Computed values

P42/nmc-phase Hf0.75Zr0.25O2 whose cation sites are 6.25% Ca and whose O sites are 3.12% vacant, the vacancies compensating the dopant (stress-free, one quasi-random Hf23Zr7Ca2O62 cell) was studied in r2SCAN+rVV10 (remark: not checked against measurements; the tetragonal cell is distorted, and is tetragonal only on average), where its K_VRH equals 210 GPa and its shear modulus (Voigt–Reuss–Hill average) equals 84 GPa.
Within r2SCAN, Ta on Mo's site next to a vacancy of S in 2H-MoS2 (P63/mmc) (2H polytype, at the measured lattice, charge -1) (remark: the vacancy's electrons may be shared out unevenly) is found to have a q_Bader(S) averaged over 2 atoms 4.0 Å from the defect center of -0.66 e and a q_Bader(Mo) averaged over 2 atoms 4.1 Å from the defect center of 1.22 e.
hydrolysis of the Ti–O bond in the TiO2 cluster model Ti(OH)F2-OTi(OH)3 by H2O in aqueous solution (3 further explicit waters, in pure water, hydrolysis) was studied in r2SCAN-D4/SMD//B3LYP-D4 (remark: this method missed its lab check; the metal has fewer neighbors than in many solids, so may react far more easily than its film; the metal may hold too few waters; ωB97M-V's barriers on metals are below measured ones; forms with a further bridge, which can be much lower, were left out), where its Gibbs free energy barrier at 25 °C (largest rise from the reactants or any preceding minimum) equals 43.7 kJ/mol and its lg(k/s⁻¹) per bond from Eyring theory in pure H2O at 25 °C equals 5.1.
Within r2SCAN, rock salt Zn0.67Mg0.33O with Be on 4.17% of the cation sites (stress-free, one quasi-random Zn30Mg16Be2O48 cell) (remark: the same calculation in r2SCAN+rVV10 missed its lab check) is found to have an E − Ewz of 97.4 meV per formula unit.
The (N_O + Ga_i) complex in beta-gallium(III) oxide (C2/m) (in its lowest form at each charge) was studied in HSE06 (remark: not checked against measurements), where its hydrostatic strain-induced shift in formation energy for charge state q = 0 at ΔV/V = -1.5% equals 373 meV, its change in defect formation energy at -2% biaxial strain in the (001) plane for charge state 0 equals 530 meV and its strain-induced shift in formation energy for charge state q = 0, uniaxial stress along [100], ε = -1% equals 65 meV.
Within DD-PBE0 on HSE06 geometries, the (Si_Hf + Cu_i) complex in monoclinic hafnia (P2_1/c) (charge +2, spin 1/2, about C1 symmetry, nucleus: O with 1 Si at 1.80 Å, 1 Cu at 1.96 Å and 2 Hf at 2.26 to 2.31 Å, 1.96 Å from the atom with the most spin) is found to have an isotropic ¹⁷O hyperfine constant A_iso of -41.6 MHz, a ¹⁷O anisotropic hfi parameter (A∥ − a)/2 of -15.7 MHz, a nuclear quadrupole coupling constant of ¹⁷O of 5.12 MHz and an atomic spin population (Voronoi partitioning) of 0.084 electrons.
Within RPBE, O diffusion along the bcc Ta Σ3[1-10](111) STGB (remark: the same calculation in r2SCAN missed its lab check) is found to have an E_segr vs the solute in its ground-state site in bulk Ta (<0 = bound) of -0.56 eV.
Within ωB97X-D3(BJ), the abstraction reaction Hf(CH3O)4 + Cl → Hf(CH3O)3(HCHO) + HCl in the gas phase is found to have a reaction entropy ΔSr (298 K, 1 bar) of 59.1 J/(mol K) and a zero-point energy difference (products minus reactants) of -20.6 kJ/mol.
Within RPBE//r2SCAN+rVV10, the reaction Hf* + 4 F* + 4 C2H6(g) → Hf vacancy + Hf(C2H5)4(g) + 4 HF(g) at a top Hf atom (originally bonded to 6 F) on amorphous HfOF2 (a-HfOF2) (1.39 nm² cell) (remark: r2SCAN+rVV10 missed its lab check on which materials etch; one site of one small amorphous model) is found to have an energy change of the overall reaction per etched atom of 10.91 eV.
The (Be_Si + O_i) complex in 4H-silicon carbide (4H polytype, charge 0, on the Si site with 4 C at 1.89 to 1.90 Å, atom: Be with 1 O at 1.50 Å and 2 C at 1.71 Å, part of the defect) was studied in PBEsol ΔSCF on r2SCAN geometries (remark: such values missed their lab check, which had only other elements), where its ΔEB(Be 1s) relative to Be_Si (q = -2) equals 1.57 eV.
Within LAK on r2SCAN geometries, an O atom (bonded to 1 Ga and 3 Zn; 3.87 Å from the defect) at an O vacancy holding one H (charge +1; as H on metal; the missing O was bonded to 2 Ga and 1 Zn; nearest metals Ga at 1.5 Å, Ga at 2.1 Å, Zn at 2.3 Å, Ga at 3.3 Å and Ga at 3.4 Å) in amorphous gallium zinc oxide with an atomic Ga:Zn ratio of 1:1 (remark: such values missed their lab check; a learned potential made the glass; the sign means little, as η is near 1) is found to have a C_Q(¹⁷O) of -2.61 MHz.
Within RPBE//rev-vdW-DF2, CH2NCCH on Al/Cu-terminated η2-CuAl(001) (axis setting b < c < a) (remark: the same calculation in rev-vdW-DF2 missed its lab check) is found to have a binding energy to the surface (negative if bound) of -2.59 eV and a formation energy w.r.t. CH4(g) + NH3(g) + H2(g) of 4.87 eV.
Within LAK on r2SCAN geometries, an O atom (bonded to 2 In and 1 Ga; 2.95 Å from the defect) at interstitial H (charge -1; as H on metal; nearest metals In at 1.8 Å, In at 2.3 Å, In at 2.7 Å, In at 3.0 Å and Ga at 3.2 Å) in non-crystalline In–Ga–Zn oxide with [In]:[Ga]:[Zn] = 3:1:1 (remark: such values missed their lab check; a learned potential made the glass; usually not the lowest form at this charge) is found to have a C_Q(¹⁷O) of 2.71 MHz.
A surface O atom (bonded to 2 La, and to Ta of the adsorbate; 0.1 Å below the adsorbate-free surface's top heavy atom) beside the adsorbed product of the step O-H* + Ta(NtBu)(NEt2)3 → O-Ta(NtBu)(NEt2)2* + HNEt2 on hydroxylated hexagonal La2O3(0001) with a surface OH concentration of 10.0 × 10¹⁴ cm⁻² (coverage 0.83 per nm²) was studied in r2SCAN+rVV10 (remark: one of several forms of this termination; the surface is metastable, as it has a lower form; the product may have lower forms), where its shortest O–La bond length equals 2.47 Å, its longest O–La bond equals 2.54 Å and its r(O_surf–Ta_ads) equals 1.92 Å.
Within optB88-vdW//rev-vdW-DF2, HI adsorbed on Pt(111) (remark: the same calculation in rev-vdW-DF2 missed its lab check on binding energies; some starts fell apart, so it may be short-lived) is found to have a harmonic free energy of adsorption at 10 Pa and 200 °C of 0.32 eV, a harmonic free energy of adsorption at 10 Pa and 300 °C of 0.53 eV and a harmonic free energy of adsorption at 10 Pa and 400 °C of 0.74 eV.
The etch step (*O)3Si(OH) + HCl(g) → (*O)2SiCl(OH) + *OH (HCl breaking the Si-O back bond) on amorphous SiO2 with 1.4 free OH per nm² (at the Si that starts bonded to O at 1.62, O at 1.63, O at 1.65 and O at 1.66 Å, whose 1.66 Å bond breaks, 1.45 nm² cell) was studied in transition-state theory on RPBE//r2SCAN+rVV10 (remark: r2SCAN+rVV10 missed its lab check on barriers; one patch of a glass that a learned potential made; one site of one small amorphous model; the surface is metastable, as it has a lower form), where its log10 of the rate of passage through the TS in s⁻¹ per free site from the gas-phase reactant at 1 Torr and 25 °C equals -13.7, its log10 of the rate of passage through the TS in s⁻¹ per free site from the gas-phase reactant at 1 Torr and 250 °C equals -6.8 and its log10 of the rate of passage through the TS in s⁻¹ per free site from the gas-phase reactant at 1 Torr and 600 °C equals -3.0.
a free-standing (101) film of 6 cation layers cut from anatase (I41/amd) TiO2 (2×1 cell, bare, doped with 1 Y for Ti and 1 interstitial H per 39 Å² cell, dopants in the second cation layer) was studied in PBEsol on r2SCAN+rVV10 geometries (remark: not checked against measurements), where its solution energy (taking up bixbyite Y2O3 and H2O and giving off rutile TiO2) equals 0.501 eV per Y and its dopant-induced shift in the vacuum-level step ΔE_vac (dopant side minus far side) equals -0.20 eV.
Within r2SCAN+rVV10, perovskite-phase BaTiO3 with 2 neodymium substituted for barium and 1 barium vacancy for every 8 formula units (lowest arrangement found, stress-free, space group P4mm) (remark: not checked against measurements) is found to have an effective CN of Nd atoms of 10.4, a largest deviation of Nd from its ideal lattice site of 0.26 Å, a mean Ti–X distance (X = bonded atom) of 1.955 Å, a min. Ti bond length of 1.833 Å, an effective CN of Ti atoms of 5.6 and a largest deviation of Ti from its ideal lattice site of 0.18 Å.
Within RPBE, a single Al adatom on Co(0001) under 1.5% of biaxial compression (remark: not checked against measurements) is found to have a ΔE_hop, easy direction of 0.037 eV.
A surface Al atom (bonded to 2 F and 3 O; 1.1 Å below the adsorbate-free surface's top heavy atom) beside reacted CH2 (turned into CH2F (with F from the slab, on Al)) on surface-fluorinated α-Al2O3(0001) bearing 15.3 bridge-bonded F per nm² (coverage 0.73 per nm²) was studied in PBEsol ΔSCF on r2SCAN+rVV10 geometries (remark: its lab check passed, but had no case like this; other products may be lower), where its Al 2p3/2 CLS relative to the substrate component equals 0.43 eV.
a 4-atom Al cluster on TiN(111), with a full layer of F in the places of the next N (lowest form found, unreacted with the surface) was studied in r2SCAN+rVV10 (remark: this method missed its lab check; rests on an intact structure that is metastable against reacting with the surface; an idealized termination), where its per-atom energy with the bulk metal as zero equals 1.98 eV, its E_bind per atom, free-atom reference (positive = stable) equals 1.75 eV and its fragmentation energy, N → 2 + 2 atoms, both fragments adsorbed equals 2.35 eV.
Within HSE06, an O vacancy near the SiO2 interface on the polar faces of 4H-SiC (model 3) (5.6 Å into the amorphous SiO2 from interface 1, the Si face, (0001), of 4H-SiC against SiO2, total charge 0, reaction: Si-Si + H2 → Si-H + H-Si) (remark: one path at one site in one model; may include a change elsewhere in the stack; not checked against measurements) is found to have an EIS relative to neutral site + H2(g) of 0.03 eV, an energy at the top of the minimum-energy path relative to the unreacted neutral site and isolated H2 of 1.94 eV and a ΔEFS vs. neutral site + H2(g) of -1.46 eV.
An O atom (bonded to 3 Ga; 3.22 Å from the defect) at an O vacancy with one H 3.5 Å away (charge -1; as H on metal; the missing O was bonded to 2 Ga and 1 Zn; the metals nearest to the vacant site are Ga at 1.3 Å, Ga at 1.8 Å, Zn at 2.1 Å, Ga at 3.2 Å and Ga at 3.5 Å) in amorphous gallium zinc oxide with an atomic Ga:Zn ratio of 2:1 was studied in HSE06 on r2SCAN geometries (remark: such values missed their lab check; a learned potential made the glass; metals trap two of the electrons), where its C_Q(¹⁷O) equals 5.42 MHz.
V_O defect in the interface region of a-La2O3 on a-SiO2 (5.9 Å into the amorphous SiO2 from interface 1, total charge 0, reaction: Si-Si + H2O → Si-OH + H-Si) was studied in HISS + transition-state theory with a kT/h prefactor (remark: one path at one site in one model; not checked against measurements), where its lg(kf/s⁻¹), ZPE-corrected, at 125 °C equals -1.9, its lg(kf/s⁻¹), ZPE-corrected, at 400 °C equals 4.4, its log10 k_−1 (k_−1 in s⁻¹, reverse step, ZPE-corrected) at 125 °C equals -17.7 and its log10 k_−1 (k_−1 in s⁻¹, reverse step, ZPE-corrected) at 400 °C equals -5.0.
Within ωB97M-V//ωB97X-D3(BJ), the reactant complex of the gas-phase ligand exchange NiCl2 + SiH3N(CH3)2 → Ni(N(CH3)2)Cl + SiH3Cl (triplet) (remark: not checked against measurements) is found to have an enthalpy relative to the separated reactants at 298 K of -121.2 kJ/mol.
the gas-phase protolysis SiH3N(CH3)2 + PH3 → CH3N(CH3)SiH2PH2 + H2 was studied in ωB97X-D3(BJ), where its reaction entropy ΔSr (298 K, 1 bar) equals -35.6 J/(mol K) and its zero-point energy difference (products minus reactants) equals -9.7 kJ/mol.
Within r2SCAN, an In atom (bonded to 4 O and 1 H; to 5 O without the defect; 2.13 Å from the defect) at an O vacancy holding one H (charge +1; as H on metal; the missing O was bonded to 2 In and 1 Zn; nearest metals In at 2.0 Å, Zn at 2.1 Å, In at 2.1 Å, Zn at 2.9 Å and Ga at 3.6 Å) in non-crystalline In–Ga–Zn oxide with [In]:[Ga]:[Zn] = 2:1:2 (remark: not checked against measurements; a learned potential made the glass; without the cell's charged background, about 0.2 eV higher per unit of positive charge; with the core hole its sign may differ) is found to have an initial-state In 1s binding energy relative to the average for indium in the defect-free film of 0.05 eV and a defect-induced initial-state shift in the In 1s binding energy of the same atom of 0.77 eV.
An O atom (bonded to 2 In and 2 Zn; 3.27 Å from the defect) at an O vacancy (charge 0; the missing O was bonded to 3 In; nearest metals In at 1.6 Å, In at 2.0 Å, In at 2.4 Å, Zn at 3.1 Å and In at 3.5 Å) in amorphous indium zinc oxide with an atomic In:Zn ratio of 2:1 was studied in r2SCAN (remark: such values missed their lab check; a learned potential made the glass), where its C_Q(¹⁷O) equals -1.55 MHz and its EFG tensor asymmetry equals 0.44.
The (Mg_Zr + N_O) complex in monoclinic zirconium dioxide (charge +2, spin 1/2, on the O site with 3 Zr at a mean 2.09 Å, about C1 symmetry) was studied in HSE06, where its total net spin on magnesium atoms equals 0.02 electrons, its total net spin on nitrogen atoms equals 0.56 electrons, its total net spin on oxygen atoms equals 0.37 electrons and its total net spin on zirconium atoms equals 0.05 electrons.
Within harmonic transition-state theory on optB88-vdW//rev-vdW-DF2, the reaction RhO(MeCp)* → Rh(MeCp)* + O* on Rh(211) (remark: the same calculation in rev-vdW-DF2 missed its lab check on barriers; an adsorbate's ring lies on the surface, and has nearly left its metal) is found to have a log10(k_rev/s⁻¹) at 300 °C, per site at unit coverages of 7.9.
The Os_In defect in bixbyite indium(III) oxide (charge +3, spin 1, on the In site with 6 O at a mean 2.19 Å, about C2 symmetry, nucleus: Os with 6 O at 1.85 to 2.08 Å, part of the defect and with the most spin) was studied in DD-PBE0 on HSE06 geometries (remark: transition-metal guests' couplings missed their lab check; much of the isotropic part may be the PAW potential's error; the PAW potential made test molecules' isotropic parts too large; the orbital term is left out, and may be large; the isotropic part lacks core polarization), where its isotropic part of the ¹⁸⁹Os hyperfine tensor equals -314 MHz.
Within HSE06, the Fe_Ti defect in rutile (titanium dioxide) (net spin 5 μB at charge -1 and 4 μB at charge -2) (remark: depends on the cell's size; such values missed their lab check) is found to have a Franck–Condon shift dFC in charge state -1, from the geometry of charge state -2 of 0.87 eV, a Huang–Rhys factor in charge state -1, starting from the geometry of charge state -2 of 26, an effective vibrational energy ħΩ of the charge -1 state along the -1/-2 configuration coordinate of 27 meV, a Franck–Condon shift dFC in charge state -2, from the geometry of charge state -1 of 0.82 eV, a Huang–Rhys factor in charge state -2, starting from the geometry of charge state -1 of 25 and an effective vibrational energy ħΩ of the charge -2 state along the -1/-2 configuration coordinate of 25 meV.